First-principles data

TiW2Al5 (P4/mmm, No. 123) / EAM (force field) / bulk modulus: 109 GPa
MgRh2Zn3Si2 (P3m1) / TPSS / density of states within about 0.2 eV of the Fermi level: 0.186 states/eV per atom
YPt2NiGa4 (R-3m, No. 166) / PBEsol+DMFT / largest lasting moment of a d shell in the paramagnet: 0.067 μB / largest instantaneous moment of a d shell: 0.952 μB / mass enhancement of the quasiparticles: 1.088
Ag2In4BiSbS4 (C222, No. 21) / BEEF-vdW / energy of formation: -0.25 eV/atom
MoCo2Al (Fm-3m, No. 225), spins 90° spiral / PBEsol / density of states within about 0.4 eV of the Fermi level: 1.071 states/eV per atom / largest spin moment on one atom: 0.932 μB / energy relative to the parallel start: 31.21 meV per Co atom
YHf2Co3 (P4/mmm, No. 123) / LDA (remark: doubtful) / net moment: 0.00 μB/atom
La2Ni4CuSi3 (P-4m2, No. 115), -1% biaxial strain in the (110) plane / PBEsol / density of states within about 0.2 eV of the Fermi level: 0.685 states/eV per atom / energy relative to the unstrained cell: 0.794 meV/atom / mean in-plane stress, positive in tension: -1.019 GPa
SrMnWO6 (P312, No. 149) / r²SCAN / shear modulus (Hill average): 49.56 GPa / Young's modulus (Hill average): 129.2 GPa / elastic constant C11: 241.7 GPa / elastic constant C12: 110.1 GPa / elastic constant C13: 63.73 GPa / elastic constant C33: 117.8 GPa